First-principles data

Q: What does r2SCAN+rVV10 give for C2N2 in Pa-3?
A: The calculated density is 1.29 g cm⁻³, the decomposition energy ΔEd (compound minus competing phases) is 754 meV/atom and the cohesive energy (E_coh) is 5.52 eV atom⁻¹.

Q: What does r2SCAN+rVV10 give for GdB in Cmcm?
A: The calculated density is 7.42 g cm⁻³, the decomposition energy ΔEd (compound minus competing phases) is 12 meV/atom, the cohesive energy (E_coh) is 5.73 eV atom⁻¹ and the density of states at the Fermi level is 0.45 per eV per atom.

Q: What does r2SCAN meta-GGA give for Mg6Ge2Si in Immm?
A: The calculated density is 2.75 g cm⁻³, the decomposition energy ΔEd (compound minus competing phases) is 0 meV/atom and the cohesive energy (E_coh) is 2.82 eV atom⁻¹.

Task: estimate the r2SCAN+rVV10 result for InNbO3 in R-3.
Answer: calculated density 5.05 g cm⁻³, decomposition energy ΔEd (compound minus competing phases) 84 meV/atom and cohesive energy (E_coh) 5.88 eV atom⁻¹

Task: estimate the r2SCAN meta-GGA result for Ag2CdSiSeS3 in Cm.
Answer: calculated density 4.79 g cm⁻³, decomposition energy ΔEd (compound minus competing phases) 25 meV/atom and cohesive energy (E_coh) 3.39 eV atom⁻¹

Task: estimate the r2SCAN meta-GGA result for Pb2ZrTiO6 in I4mm.
Answer: calculated density 7.94 g cm⁻³, decomposition energy ΔEd (compound minus competing phases) 31 meV/atom and cohesive energy (E_coh) 5.92 eV atom⁻¹

Task: estimate the r2SCAN+rVV10 result for Cd3MnTe4 in Pmm2.
Answer: calculated density 5.57 g cm⁻³, decomposition energy ΔEd (compound minus competing phases) 9 meV/atom and cohesive energy (E_coh) 2.70 eV atom⁻¹

Q: What does r2SCAN+rVV10 give for Rb3YF6 in Fm-3m?
A: The calculated density is 3.56 g cm⁻³, the decomposition energy ΔEd (compound minus competing phases) is 84 meV/atom and the cohesive energy (E_coh) is 4.75 eV atom⁻¹.

Q: What does r2SCAN meta-GGA give for MgWO4 in Cmmm?
A: The calculated density is 6.81 g cm⁻³, the decomposition energy ΔEd (compound minus competing phases) is 149 meV/atom and the cohesive energy (E_coh) is 6.01 eV atom⁻¹.
Measurements on MgWO4 (P2/c) find a density of 6.89 g/cm³.

Q: What does r2SCAN meta-GGA give for TmPdGa in Pnma?
A: The calculated density is 10.15 g cm⁻³, the decomposition energy ΔEd (compound minus competing phases) is -41 meV/atom and the density of states at the Fermi level is 0.51 per eV per atom.

Q: What does r2SCAN meta-GGA give for Ho3ZrN4 in Cmmm?
A: The calculated density is 9.82 g cm⁻³, the decomposition energy ΔEd (compound minus competing phases) is 4 meV/atom and the density of states at the Fermi level is 0.14 per eV per atom.

Task: estimate the DFT (PBEsol) result for Ti5Ge3 in P63/mcm.
Answer: calculated density 6.06 g cm⁻³, decomposition energy ΔEd (compound minus competing phases) -43 meV/atom and density of states at the Fermi level 0.59 per eV per atom

Q: What does OFR2 give for FeCo2 in P4/mmm?
A: The calculated density is 8.74 g cm⁻³ and the density of states at the Fermi level is 0.83 per eV per atom.

Q: What does r2SCAN meta-GGA give for Ta2B in I4/m?
A: The calculated density is 15.20 g cm⁻³, the cohesive energy (E_coh) is 7.96 eV atom⁻¹ and the density of states at the Fermi level is 0.449 per eV per atom.
As measured, Ta2B (I4/mcm) has a density of 15.24 g/cm³ (X-ray density).

Q: What does r2SCAN meta-GGA give for mu-Nb6Co7 in R-3m?
A: The calculated density is 8.94 g cm⁻³, the decomposition energy ΔEd (compound minus competing phases) is 37 meV/atom, the cohesive energy (E_coh) is 5.59 eV atom⁻¹ and the density of states at the Fermi level is 0.88 per eV per atom.

Q: What does r2SCAN+rVV10 give for LaBiSb in P4/nmm?
A: The calculated density is 8.23 g cm⁻³, the cohesive energy (E_coh) is 4.01 eV atom⁻¹ and the density of states at the Fermi level is 0.639 per eV per atom.

Task: estimate the r2SCAN meta-GGA result for CdGaPS in R3m.
Answer: calculated density 4.53 g cm⁻³, decomposition energy ΔEd (compound minus competing phases) 39 meV/atom and cohesive energy (E_coh) 3.19 eV atom⁻¹

Task: estimate the r2SCAN meta-GGA result for Pb5Bi2S8 in C2/m.
Answer: calculated density 7.06 g cm⁻³, decomposition energy ΔEd (compound minus competing phases) 11 meV/atom and cohesive energy (E_coh) 3.40 eV atom⁻¹

Q: What does r2SCAN+rVV10 give for In8SbAs7 in F-43m?
A: The calculated density is 5.62 g cm⁻³, the decomposition energy ΔEd (compound minus competing phases) is 12 meV/atom, the cohesive energy (E_coh) is 3.17 eV atom⁻¹ and the density of states at the Fermi level is 0.00 per eV per atom.

Task: estimate the optB86b-vdW result for Bi3Te4 in R-3m.
Answer: calculated density 7.86 g cm⁻³, decomposition energy ΔEd (compound minus competing phases) 50 meV/atom and density of states at the Fermi level 0.49 per eV per atom

Q: What does r2SCAN+rVV10 give for Zr6Pd7Al16 in Fm-3m?
A: The calculated density is 6.09 g cm⁻³, the decomposition energy ΔEd (compound minus competing phases) is -23 meV/atom, the cohesive energy (E_coh) is 5.17 eV atom⁻¹ and the density of states at the Fermi level is 0.26 per eV per atom.

Q: What does r2SCAN meta-GGA give for ZrOsSi in P-62m?
A: The calculated density is 10.76 g cm⁻³, the decomposition energy ΔEd (compound minus competing phases) is 14 meV/atom, the cohesive energy (E_coh) is 7.06 eV atom⁻¹ and the density of states at the Fermi level is 0.44 per eV per atom.

Task: estimate the r2SCAN meta-GGA result for Ba3MoN3 in R-3.
Answer: calculated density 5.67 g cm⁻³, decomposition energy ΔEd (compound minus competing phases) 59 meV/atom, cohesive energy (E_coh) 4.60 eV atom⁻¹ and density of states at the Fermi level 0.44 per eV per atom

Q: What does r2SCAN+rVV10 give for Bi2TeS5 in P2_1/m?
A: The calculated density is 5.19 g cm⁻³, the decomposition energy ΔEd (compound minus competing phases) is 67 meV/atom and the cohesive energy (E_coh) is 3.09 eV atom⁻¹.